Relaxed structures from a DFT study of P on B's site at the B core of the 30° Shockley partial in BAs (F-43m)

They can include metastable forms and reference structures, such as a clean host or a free molecule. Learned potentials proposed many of the starting structures, and made any amorphous part.

The defect in the dipole's cell (As288B287P, charge -2), relaxed in r2SCAN:
576
Lattice="18.0959 -16.6167 0.8433 17.1672 16.6167 -0.6945 0 0 13.5337" pbc="T T T"
As 10.551 7.947 -0.259
B 10.553 5.85 -0.226
B 12.527 8.631 -0.164
B 24.257 8.643 -0.219
As 14.523 5.174 -0.107
As 20.39 5.178 -0.085
B 16.478 5.864 -0.085
B 22.329 5.878 -0.133
As 16.463 7.936 -0.102
As 22.315 7.941 -0.147
B 18.419 8.626 -0.099
As 12.546 10.712 -0.144
As 18.43 10.698 -0.08
B 14.523 11.394 -0.086
B 20.383 11.389 -0.1
As 18.497 2.411 -0.005
B 14.572 3.101 -0.047
B 20.429 3.109 -0.029
As 14.577 13.469 -0.021
As 20.42 13.462 -0.049
B 16.549 14.165 0.003
As 16.659 -0.355 0.103
As 22.432 -0.35 0.147
B 12.776 0.324 0.087
B 18.582 0.338 0.089
B 24.303 0.343 0.138
As 10.865 -0.381 0.154
B 10.931 -2.462 0.25
B 22.621 -2.418 0.255
As 24.701 -5.859 0.395
B 9.049 -5.272 0.389
As 9.033 -3.23 0.386
As 26.669 -3.026 0.448
As 7.093 -5.925 0.493
B 26.675 -5.134 0.492
B 5.2 -2.465 0.602
As 5.291 -0.369 0.731
B 28.696 -2.382 0.767
B 3.375 0.34 0.797
As 34.772 -0.357 0.963
B 32.864 0.352 1.008
As 3.56 2.423 0.995
As 28.833 -0.301 1.127
B 5.569 3.091 1.079
As 5.601 5.175 1.156
B 29.104 3.176 1.278
As 29.133 5.225 1.311
B 7.584 5.848 1.323
B 25.239 5.906 1.434
As 25.235 7.959 1.44
B 9.565 8.657 1.4
As 9.643 2.348 1.504
As 27.168 2.502 1.472
As 11.561 5.163 1.502
As 23.305 5.196 1.55
As 13.516 7.939 1.544
B 11.6 3.084 1.573
B 23.331 3.133 1.605
As 17.463 5.173 1.618
B 13.525 5.862 1.564
B 19.409 5.867 1.606
As 19.394 7.935 1.589
B 15.481 8.627 1.585
B 21.34 8.627 1.556
As 15.498 10.702 1.605
As 21.346 10.691 1.573
B 17.462 11.393 1.622
As 8.043 -0.545 1.723
As 15.566 2.408 1.673
As 21.405 2.417 1.671
B 17.508 3.103 1.673
As 17.51 13.467 1.678
B 19.468 14.164 1.669
As 15.797 -14.174 1.839
B 17.754 -13.475 1.834
As 13.741 -0.361 1.808
As 19.543 -0.352 1.81
As 25.342 -0.303 1.814
B 9.862 0.297 1.819
B 15.668 0.336 1.78
B 21.445 0.342 1.796
As 17.799 -11.404 1.9
B 13.91 -10.703 1.947
B 19.762 -10.714 1.923
B 15.861 -7.949 1.944
As 15.842 -5.881 1.938
B 17.787 -5.19 1.931
As 11.9 -3.138 1.947
As 17.736 -3.12 1.888
B 13.829 -2.435 1.889
B 19.675 -2.425 1.893
As 13.914 -8.64 1.971
As 19.777 -8.64 1.952
B 21.741 -7.953 1.999
As 21.73 -5.876 1.986
B 11.94 -5.208 1.985
As 23.649 -3.1 1.989
As 25.694 -8.668 2.147
B 10.019 -7.978 2.064
As 10.008 -5.924 2.073
B 23.692 -5.178 2.053
B 8.07 -2.531 2.091
B 25.603 -2.363 2.052
As 27.674 -5.86 2.22
B 6.121 -5.24 2.211
B 27.136 0.558 2.169
As 6.141 -3.185 2.252
B 29.661 -5.197 2.376
As 29.704 -3.116 2.442
B 31.711 -2.444 2.517
As 2.406 -0.359 2.481
B 0.486 0.346 2.526
B 6.347 0.305 2.454
As 31.904 -0.358 2.674
B 30.024 0.345 2.739
As 6.559 2.371 2.775
As 30.081 2.447 2.903
B 28.161 5.926 3.022
B 8.577 3.024 3.097
B 26.196 3.285 3.121
As 8.577 5.13 3.062
As 26.199 5.291 3.119
As 10.552 7.947 3.125
B 10.552 5.85 3.158
As 22.316 7.944 3.236
B 12.527 8.634 3.219
B 24.261 8.637 3.163
As 12.545 10.718 3.237
As 12.614 2.394 3.314
As 24.31 2.458 3.293
B 14.564 3.098 3.339
As 14.52 5.171 3.278
As 20.391 5.18 3.299
B 16.475 5.864 3.299
B 22.33 5.883 3.25
As 16.463 7.936 3.281
B 18.418 8.627 3.285
As 18.432 10.698 3.303
B 14.523 11.396 3.298
B 20.385 11.391 3.284
As 20.426 13.463 3.334
B 24.342 0.366 3.448
As 18.496 2.412 3.381
B 20.43 3.111 3.354
As 14.575 13.471 3.36
B 16.55 14.166 3.385
As 18.715 -14.18 3.509
B 20.69 -13.484 3.539
As 10.811 -0.38 3.539
As 16.649 -0.353 3.493
As 22.452 -0.338 3.496
B 12.741 0.322 3.487
B 18.57 0.34 3.481
B 14.85 -13.467 3.555
As 14.881 -11.398 3.616
As 20.739 -11.41 3.612
B 16.831 -10.708 3.601
As 16.84 -8.638 3.63
B 18.795 -7.949 3.639
As 18.778 -5.878 3.631
B 14.86 -5.19 3.628
As 14.811 -3.122 3.588
As 20.683 -3.116 3.607
B 10.915 -2.453 3.64
B 16.746 -2.426 3.567
B 22.629 -2.409 3.636
B 22.716 -10.73 3.679
As 10.996 -8.643 3.737
As 22.733 -8.646 3.705
B 12.939 -7.948 3.674
As 12.92 -5.885 3.669
B 20.732 -5.187 3.658
B 24.707 -7.955 3.805
As 24.709 -5.858 3.776
B 9.036 -5.235 3.786
As 9.004 -3.176 3.784
As 26.695 -3.033 3.816
As 7.092 -5.923 3.877
B 26.686 -5.139 3.865
B 5.206 -2.463 3.987
B 27.224 0.561 3.998
B 28.736 -2.395 4.127
As 5.324 -0.376 4.114
B 3.406 0.338 4.176
As 34.774 -0.357 4.355
As 28.995 -0.32 4.379
B 32.857 0.349 4.394
As 3.566 2.423 4.375
B 5.565 3.101 4.456
As 5.601 5.181 4.538
B 29.136 3.193 4.619
As 27.211 2.52 4.692
As 29.146 5.238 4.677
B 7.584 5.85 4.706
B 25.238 5.933 4.838
As 25.233 7.976 4.843
B 9.565 8.661 4.784
As 9.621 2.343 4.885
As 11.555 5.159 4.888
As 23.309 5.204 4.935
B 13.521 5.859 4.948
As 13.514 7.937 4.926
B 21.339 8.627 4.941
B 11.586 3.077 4.958
B 23.341 3.139 4.984
As 17.463 5.174 5.002
B 19.409 5.867 4.99
As 19.393 7.935 4.973
B 15.481 8.625 4.968
As 15.499 10.7 4.987
As 21.343 10.689 4.959
B 17.463 11.391 5.004
As 25.52 -0.276 5.05
As 15.566 2.408 5.056
As 21.418 2.424 5.053
B 17.509 3.104 5.058
As 17.513 13.464 5.058
B 19.471 14.163 5.05
As 15.799 -14.175 5.22
B 17.757 -13.475 5.217
As 13.739 -0.361 5.19
As 19.574 -0.349 5.186
B 9.787 0.292 5.204
B 15.665 0.336 5.166
B 21.495 0.35 5.167
As 17.802 -11.403 5.282
B 13.919 -10.694 5.323
B 19.765 -10.712 5.304
As 19.781 -8.637 5.334
B 15.865 -7.944 5.325
As 15.846 -5.877 5.319
B 17.792 -5.186 5.313
As 11.897 -3.134 5.329
As 17.743 -3.116 5.27
B 13.827 -2.433 5.274
B 19.685 -2.422 5.275
As 13.92 -8.633 5.35
B 10.019 -7.97 5.449
B 21.746 -7.948 5.381
As 21.739 -5.867 5.368
B 11.94 -5.203 5.369
B 23.705 -5.165 5.432
As 23.676 -3.08 5.365
B 25.644 -2.342 5.407
As 25.695 -8.665 5.531
As 10.008 -5.918 5.455
B 8.05 -2.528 5.523
As 27.674 -5.854 5.605
B 6.117 -5.244 5.598
As 6.131 -3.19 5.642
B 29.661 -5.193 5.762
As 29.704 -3.111 5.829
B 6.264 0.321 5.836
B 31.704 -2.438 5.901
As 8.074 -0.538 5.921
As 2.422 -0.359 5.854
B 0.513 0.347 5.897
As 31.852 -0.346 6.063
B 29.925 0.381 6.116
As 6.535 2.38 6.158
As 30.056 2.464 6.277
As 8.572 5.129 6.448
B 28.175 5.91 6.396
B 8.566 3.019 6.481
B 26.251 3.16 6.459
As 26.231 5.225 6.48
B 10.548 5.85 6.543
As 10.55 7.95 6.51
B 22.331 5.881 6.634
As 22.315 7.943 6.621
B 12.526 8.631 6.601
B 24.255 8.648 6.551
As 12.547 10.713 6.617
As 12.616 2.392 6.696
As 24.34 2.453 6.659
B 14.565 3.1 6.722
B 20.439 3.111 6.737
As 14.52 5.172 6.661
As 20.393 5.18 6.682
B 16.476 5.864 6.683
As 16.462 7.936 6.666
B 18.417 8.627 6.669
As 18.428 10.698 6.689
B 14.525 11.394 6.677
B 20.381 11.388 6.67
As 14.582 13.468 6.735
As 20.415 13.461 6.722
As 22.545 -0.331 6.847
B 24.489 0.394 6.763
As 18.505 2.412 6.762
B 16.554 14.166 6.762
As 18.724 -14.178 6.889
B 14.842 -13.468 6.934
B 20.694 -13.481 6.919
B 16.754 -2.425 6.948
As 10.837 -0.379 6.928
As 16.666 -0.353 6.868
B 12.763 0.321 6.873
B 18.594 0.34 6.857
As 14.88 -11.397 6.996
As 20.741 -11.407 6.994
B 16.833 -10.707 6.983
As 16.843 -8.636 7.011
B 18.798 -7.945 7.021
As 12.924 -5.889 7.049
As 18.785 -5.872 7.013
B 14.864 -5.191 7.01
B 20.742 -5.18 7.039
As 14.818 -3.122 6.967
As 20.699 -3.106 6.987
B 10.918 -2.459 7.028
B 22.654 -2.401 7.013
B 22.716 -10.724 7.062
As 11 -8.655 7.114
As 22.735 -8.64 7.089
B 12.942 -7.952 7.054
B 24.708 -7.948 7.188
As 24.711 -5.849 7.16
B 9.044 -5.266 7.181
As 9.017 -3.224 7.176
As 26.692 -3.012 7.203
As 7.089 -5.923 7.265
B 26.686 -5.125 7.25
B 5.194 -2.467 7.375
B 28.723 -2.384 7.516
As 5.269 -0.368 7.503
B 3.366 0.342 7.582
As 34.794 -0.356 7.71
B 32.895 0.355 7.738
As 28.951 -0.304 7.806
As 3.553 2.428 7.765
B 5.555 3.109 7.842
As 5.596 5.187 7.925
B 29.137 3.191 8.02
As 29.15 5.239 8.065
B 7.581 5.854 8.091
As 27.194 2.577 8.159
B 25.246 5.915 8.195
As 25.238 7.962 8.209
B 9.563 8.67 8.169
As 9.625 2.342 8.272
B 11.592 3.075 8.34
As 11.555 5.159 8.27
As 23.317 5.194 8.312
B 13.521 5.86 8.332
As 13.512 7.94 8.311
B 21.338 8.622 8.326
As 21.34 10.683 8.344
As 15.573 2.409 8.436
As 21.434 2.421 8.431
B 17.514 3.103 8.438
B 23.36 3.128 8.366
As 17.465 5.173 8.384
B 19.411 5.865 8.373
As 19.393 7.932 8.357
B 15.478 8.627 8.352
As 15.494 10.703 8.373
B 17.457 11.393 8.39
As 17.501 13.467 8.446
B 19.457 14.163 8.438
As 25.41 -0.283 8.526
B 15.685 0.336 8.543
B 21.545 0.351 8.539
As 15.81 -14.172 8.593
B 17.762 -13.472 8.594
As 13.765 -0.363 8.566
As 19.607 -0.348 8.556
B 9.828 0.29 8.624
B 27.266 0.604 8.573
As 17.804 -11.4 8.663
B 13.923 -10.694 8.707
B 19.766 -10.71 8.686
As 13.922 -8.633 8.733
As 19.782 -8.635 8.717
B 15.868 -7.943 8.708
As 15.85 -5.876 8.701
B 17.796 -5.184 8.695
As 11.911 -3.144 8.708
As 17.751 -3.113 8.65
B 13.838 -2.437 8.654
B 19.697 -2.42 8.655
B 10.029 -7.993 8.828
B 21.747 -7.945 8.765
As 10.022 -5.951 8.835
As 21.74 -5.865 8.753
B 11.947 -5.214 8.751
B 23.705 -5.162 8.819
As 23.674 -3.079 8.756
B 25.636 -2.345 8.811
As 25.693 -8.66 8.915
B 8.057 -2.578 8.913
As 27.672 -5.84 8.993
B 6.114 -5.254 8.985
As 6.121 -3.201 9.03
B 29.666 -5.199 9.139
As 29.719 -3.124 9.201
As 8.057 -0.568 9.22
B 6.243 0.323 9.215
B 31.725 -2.444 9.276
As 2.379 -0.358 9.252
B 0.466 0.349 9.294
As 31.964 -0.358 9.408
B 30.102 0.355 9.45
As 6.534 2.386 9.541
As 30.1 2.451 9.655
As 8.573 5.133 9.83
B 28.174 5.916 9.784
B 8.571 3.024 9.865
B 26.206 3.275 9.857
As 26.209 5.288 9.877
B 10.55 5.851 9.925
As 10.549 7.951 9.892
B 24.263 8.62 9.934
As 14.523 5.173 10.043
B 22.336 5.871 10.017
As 16.462 7.936 10.048
As 22.318 7.933 10.004
B 12.525 8.635 9.987
As 12.542 10.72 10.007
As 12.626 2.396 10.076
As 18.508 2.411 10.142
As 24.328 2.453 10.07
B 14.573 3.101 10.103
B 20.443 3.107 10.118
As 20.396 5.175 10.064
B 16.478 5.864 10.065
B 18.417 8.626 10.052
As 18.427 10.697 10.071
B 14.519 11.397 10.067
B 20.378 11.386 10.052
As 14.569 13.473 10.132
As 20.409 13.458 10.104
As 16.677 -0.354 10.247
B 12.797 0.325 10.242
B 18.607 0.339 10.232
B 16.542 14.166 10.157
As 18.707 -14.177 10.277
B 14.863 -13.463 10.311
B 20.683 -13.478 10.308
As 14.824 -3.123 10.35
B 16.759 -2.426 10.329
As 10.896 -0.385 10.309
As 22.517 -0.328 10.275
B 24.435 0.37 10.269
As 14.888 -11.395 10.378
As 20.736 -11.405 10.38
B 16.836 -10.705 10.367
B 22.713 -10.724 10.448
As 16.844 -8.635 10.395
B 12.946 -7.953 10.439
B 18.798 -7.945 10.405
As 12.929 -5.891 10.434
As 18.784 -5.873 10.397
B 14.867 -5.192 10.393
B 20.739 -5.182 10.425
As 20.697 -3.107 10.373
B 10.936 -2.473 10.407
B 22.648 -2.401 10.407
As 11.006 -8.656 10.501
As 22.733 -8.638 10.474
As 24.71 -5.842 10.549
B 9.056 -5.307 10.549
As 9.044 -3.278 10.546
P 27.266 0.456 10.51
B 24.708 -7.944 10.573
As 7.094 -5.943 10.646
B 26.686 -5.101 10.642
As 26.688 -2.97 10.609
B 5.184 -2.467 10.754
B 28.77 -2.422 10.898
As 5.236 -0.365 10.88
B 3.344 0.348 10.96
As 29.207 -0.385 11.124
As 34.756 -0.355 11.133
As 3.55 2.431 11.149
B 32.838 0.351 11.173
B 5.559 3.102 11.232
As 5.597 5.183 11.309
B 29.16 3.185 11.383
As 29.151 5.235 11.445
As 27.224 2.57 11.454
B 7.582 5.852 11.475
B 25.244 5.901 11.61
As 25.238 7.953 11.615
B 9.562 8.665 11.551
As 9.646 2.352 11.653
B 11.605 3.085 11.721
As 11.561 5.164 11.651
As 23.309 5.188 11.706
B 13.526 5.862 11.713
As 13.515 7.94 11.693
As 19.394 7.933 11.739
B 15.48 8.627 11.735
B 21.34 8.623 11.706
As 21.343 10.686 11.724
As 15.574 2.409 11.819
As 21.416 2.417 11.823
B 17.515 3.103 11.82
B 23.339 3.123 11.762
As 17.466 5.173 11.766
B 19.412 5.865 11.754
As 15.497 10.701 11.756
B 17.459 11.391 11.773
As 17.505 13.464 11.83
B 19.46 14.162 11.821
As 19.579 -0.351 11.948
B 15.688 0.336 11.924
B 21.499 0.346 11.94
As 15.79 -14.174 11.991
B 17.75 -13.476 11.988
As 17.744 -3.117 12.036
B 13.841 -2.438 12.036
B 19.686 -2.424 12.041
As 8.074 -0.574 11.971
As 13.768 -0.364 11.951
B 9.895 0.301 11.974
As 17.797 -11.404 12.051
B 13.924 -10.698 12.09
B 19.76 -10.714 12.073
As 13.921 -8.637 12.119
As 19.776 -8.64 12.102
B 21.739 -7.952 12.15
B 15.866 -7.946 12.093
As 15.847 -5.879 12.087
As 21.731 -5.875 12.138
B 11.948 -5.218 12.135
B 17.792 -5.188 12.08
As 11.915 -3.147 12.095
As 23.665 -3.09 12.142
As 25.407 -0.27 12.108
B 10.027 -7.998 12.217
As 10.022 -5.954 12.224
B 23.689 -5.173 12.207
B 8.076 -2.584 12.241
B 25.604 -2.33 12.223
As 25.692 -8.663 12.298
As 27.668 -5.847 12.376
B 6.118 -5.249 12.36
As 6.131 -3.194 12.402
B 29.657 -5.198 12.538
As 29.702 -3.12 12.62
As 2.39 -0.359 12.636
B 6.31 0.304 12.569
B 31.696 -2.44 12.681
B 0.483 0.348 12.679
As 31.827 -0.345 12.866
As 6.557 2.371 12.921
B 29.88 0.394 12.959
As 30.04 2.468 13.068
B 8.583 3.02 13.249
As 8.577 5.129 13.212
B 28.167 5.888 13.172
B 26.23 3.065 13.274
As 26.228 5.174 13.26
As 12.624 2.397 13.461
As 24.293 2.408 13.457
As 18.713 -14.178 13.662
B 14.833 -13.472 13.71
B 20.686 -13.479 13.693
As 14.816 -3.125 13.738
B 16.75 -2.428 13.715
As 14.874 -11.401 13.769
As 20.736 -11.408 13.764
B 16.827 -10.712 13.753
B 22.713 -10.729 13.833
As 16.838 -8.641 13.781
B 12.938 -7.962 13.825
B 18.792 -7.951 13.79
As 12.921 -5.895 13.821
As 18.776 -5.88 13.782
B 14.861 -5.195 13.779
B 20.728 -5.192 13.809
As 20.679 -3.121 13.759
As 10.995 -8.669 13.89
As 22.731 -8.646 13.857
B 24.704 -7.954 13.957
